Al$_2$Fe$_2$Y [I4/mmm, #139], NSP calculation
functional: HSE06
computed energy band gap: 0.00 eV